DFT results

When the (100) La$_{3}$B$_{2}$N$_{4}$ surface in No. 71 (d$_{slab}$ = 3.6 Å) is calculated with HSEsol+SOC (remark: doubtful: it includes the strain energy of another functional's geometry), the surface energy σ is 1.07 J/m2. We ran TM on ScHfTi$_{2}$Sb$_{2}$ in No. 107 and found that its DOS near E$_{F}$ (about ±0.2 eV) is 0.800 states/eV per atom. When TiTa4 in R-3m is calculated with DFT-r2SCAN, the DOS near E$_{F}$ (about ±0.4 eV) is 1.416 states/eV per atom. When a neutral gadolinium monovacancy in Gd$_{2}$CuO$_{4}$ (gadolinium copper oxide) in No. 64 (supercell of 28 atoms) is calculated with DFT-PBEsol, the average outward relaxation of the first-neighbor shell around the defect is 0.156 Å and the maximum host-atom displacement is 0.369 Å.